Calculated properties

In₅RuCa (space group P4/mmm, No. 123) by r²SCAN → imaginary part of the interband dielectric function at 3 eV 14, imaginary part of the interband dielectric function at 5 eV 5.5
Ga₉Pd₂Ba₃ (space group Immm, No. 71) by r²SCAN → imaginary part of the interband dielectric function at 0.5 eV 53, imaginary part of the interband dielectric function at 0.75 eV 35, imaginary part of the interband dielectric function at 1 eV 31, imaginary part of the interband dielectric function at 1.25 eV 29, imaginary part of the interband dielectric function at 1.5 eV 26, imaginary part of the interband dielectric function at 2 eV 23
Mn₂Si (space group P-62m, No. 189) by r²SCAN → imaginary part of the interband dielectric function at 3 eV 14, imaginary part of the interband dielectric function at 5 eV 7.1
GaMg₂Ba₂ (space group C2/c, No. 15) by r²SCAN → imaginary part of the interband dielectric function at 3 eV 9.2, imaginary part of the interband dielectric function at 5 eV 2.7
ScBaAs (space group P4/nmm, No. 129) by r2SCAN+rVV10 → imaginary part of the interband dielectric function at 0.5 eV 11, imaginary part of the interband dielectric function at 0.75 eV 14, imaginary part of the interband dielectric function at 1 eV 12, imaginary part of the interband dielectric function at 1.25 eV 6.1, imaginary part of the interband dielectric function at 1.5 eV 5.7, imaginary part of the interband dielectric function at 2 eV 4.7
Zn₂Y₃Ca (space group P4/mmm, No. 123) by r²SCAN → imaginary part of the interband dielectric function at 3 eV 8.1, imaginary part of the interband dielectric function at 5 eV 4.4
Sn3Se2S (space group P-3m1) by r2SCAN+rVV10 → imaginary part of the interband dielectric function at 3 eV 19, imaginary part of the interband dielectric function at 5 eV 4.8
Pd₇Zr₃Si₄ (space group C2/m, No. 12) by r²SCAN → imaginary part of the interband dielectric function at 3 eV 14, imaginary part of the interband dielectric function at 5 eV 7.6
Al₅Ag₁₂Sr₂ (space group R-3m, No. 166) by r²SCAN → imaginary part of the interband dielectric function at 3 eV 6.9, imaginary part of the interband dielectric function at 5 eV 4.0
Sn₄Ir₃NiSr₂ (space group P-4m2, No. 115) by r²SCAN → imaginary part of the interband dielectric function at 3 eV 7.3, imaginary part of the interband dielectric function at 5 eV 6.4
InPd₄Mg (space group Cmmm, No. 65) by r²SCAN → imaginary part of the interband dielectric function at 0.5 eV 50, imaginary part of the interband dielectric function at 0.75 eV 23, imaginary part of the interband dielectric function at 1 eV 17, imaginary part of the interband dielectric function at 1.25 eV 14, imaginary part of the interband dielectric function at 1.5 eV 14, imaginary part of the interband dielectric function at 2 eV 11
Cu₄SrGe₂ (space group Cmmm, No. 65) by r²SCAN → imaginary part of the interband dielectric function at 0.5 eV 25, imaginary part of the interband dielectric function at 0.75 eV 20, imaginary part of the interband dielectric function at 1 eV 13, imaginary part of the interband dielectric function at 1.25 eV 18, imaginary part of the interband dielectric function at 1.5 eV 15, imaginary part of the interband dielectric function at 2 eV 12
BiGaY₂ (space group Cmcm, No. 63) by r2SCAN+rVV10 → imaginary part of the interband dielectric function at 0.5 eV 16, imaginary part of the interband dielectric function at 0.75 eV 17, imaginary part of the interband dielectric function at 1 eV 21, imaginary part of the interband dielectric function at 1.25 eV 14, imaginary part of the interband dielectric function at 1.5 eV 14, imaginary part of the interband dielectric function at 2 eV 16
SnSc₆S₄ (space group Cmcm, No. 63) by r²SCAN → imaginary part of the interband dielectric function at 3 eV 5.7, imaginary part of the interband dielectric function at 5 eV 6.0
Zn₁₅Cu₄Pd (space group P4/mmm, No. 123) by r²SCAN → imaginary part of the interband dielectric function at 3 eV 9.4, imaginary part of the interband dielectric function at 5 eV 5.7
NiLaAs₂ (space group Cmcm, No. 63) by r²SCAN → imaginary part of the interband dielectric function at 3 eV 12, imaginary part of the interband dielectric function at 5 eV 8.4
In₂SrGe₂ (space group P-3m1, No. 164) by r²SCAN → imaginary part of the interband dielectric function at 3 eV 24, imaginary part of the interband dielectric function at 5 eV 8.6
Y₃SeS₂ (space group Immm, No. 71) by r²SCAN → imaginary part of the interband dielectric function at 3 eV 1.3, imaginary part of the interband dielectric function at 5 eV 3.7
Zr6ZnO (space group P-1) by r²SCAN → imaginary part of the interband dielectric function at 0.5 eV 59, imaginary part of the interband dielectric function at 0.75 eV 47, imaginary part of the interband dielectric function at 1 eV 37, imaginary part of the interband dielectric function at 1.25 eV 32, imaginary part of the interband dielectric function at 1.5 eV 29, imaginary part of the interband dielectric function at 2 eV 25
InAu₂Cu₂ (space group C2/m, No. 12) by r²SCAN → imaginary part of the interband dielectric function at 3 eV 8.4, imaginary part of the interband dielectric function at 5 eV 5.3
VTa₃Ba₄O₁₂ (space group Im-3m, No. 229) by r2SCAN+U → imaginary part of the interband dielectric function at 3 eV 0.47, imaginary part of the interband dielectric function at 5 eV 2.4
GaRh₅Ca₂B₂ (space group P4/mbm, No. 127) by r²SCAN → imaginary part of the interband dielectric function at 0.5 eV 72, imaginary part of the interband dielectric function at 0.75 eV 35, imaginary part of the interband dielectric function at 1 eV 26, imaginary part of the interband dielectric function at 1.25 eV 17, imaginary part of the interband dielectric function at 1.5 eV 14, imaginary part of the interband dielectric function at 2 eV 16
SnGa₃Zn₄Ca₂ (space group P-4m2, No. 115) by r²SCAN → imaginary part of the interband dielectric function at 3 eV 21, imaginary part of the interband dielectric function at 5 eV 5.6
RhCoBiO₆ (space group P312, No. 149) by r2SCAN+U → imaginary part of the interband dielectric function at 0.5 eV 29, imaginary part of the interband dielectric function at 0.75 eV 30, imaginary part of the interband dielectric function at 1 eV 22, imaginary part of the interband dielectric function at 1.25 eV 10, imaginary part of the interband dielectric function at 1.5 eV 6.5, imaginary part of the interband dielectric function at 2 eV 3.5
Pd7InGe2 (space group I4/mmm) by r²SCAN → imaginary part of the interband dielectric function at 3 eV 10, imaginary part of the interband dielectric function at 5 eV 5.6
AlZn₇Y₂ (space group P-4m2, No. 115) by r²SCAN → imaginary part of the interband dielectric function at 3 eV 14, imaginary part of the interband dielectric function at 5 eV 7.3
Al₄CuPtY₂ (space group Amm2, No. 38) by r²SCAN → imaginary part of the interband dielectric function at 3 eV 13, imaginary part of the interband dielectric function at 5 eV 8.8
AuIr₂Mg₃La₃ (space group P-62m, No. 189) by r²SCAN → imaginary part of the interband dielectric function at 3 eV 13, imaginary part of the interband dielectric function at 5 eV 6.7
Ni₉Fe₂Mo (space group P4/mmm, No. 123) by r²SCAN → imaginary part of the interband dielectric function at 3 eV 20, imaginary part of the interband dielectric function at 5 eV 5.9
CuMg₇ (space group P-6m2, No. 187) by r²SCAN → imaginary part of the interband dielectric function at 0.5 eV 43, imaginary part of the interband dielectric function at 0.75 eV 35, imaginary part of the interband dielectric function at 1 eV 124, imaginary part of the interband dielectric function at 1.25 eV 63, imaginary part of the interband dielectric function at 1.5 eV 39, imaginary part of the interband dielectric function at 2 eV 12
Sn₆Cu₆Sr (space group Immm, No. 71) by r²SCAN → imaginary part of the interband dielectric function at 3 eV 13, imaginary part of the interband dielectric function at 5 eV 6.6
CuMgCa₂ (space group Cmcm, No. 63) by r²SCAN → imaginary part of the interband dielectric function at 0.5 eV 95, imaginary part of the interband dielectric function at 0.75 eV 41, imaginary part of the interband dielectric function at 1 eV 26, imaginary part of the interband dielectric function at 1.25 eV 16, imaginary part of the interband dielectric function at 1.5 eV 9.5, imaginary part of the interband dielectric function at 2 eV 9.2